DFT results

Crystal  Symmetry  Case  Theory  Result
NbW  P4/nmm, #129  -  HSE  density of states within about 0.4 eV of the Fermi level 0.597 states/eV per atom
Nb2MnPd  P4/mmm, #123  Cu_{Pd}, 1/8 substitution  r²SCAN  lattice constant a 2.908 Å; lattice constant c 7.224 Å; mean distance from the doped site to its 12 nearest neighbours 2.880 Å; change in volume per atom -0.365 %
Ni2MoGe3  Pmc21  -  HSE  density of states within about 0.4 eV of the Fermi level 0.201 states/eV per atom
antiperovskite MgCo3C  -  Cu_{Mg}, x_Cu = 25%  AM05  density of states within about 0.4 eV of the Fermi level 1.094 states/eV per atom; spin polarisation near the Fermi level -34.83 %; net spin moment of the cell 5.049 μB; largest spin moment on one atom 0.450 μB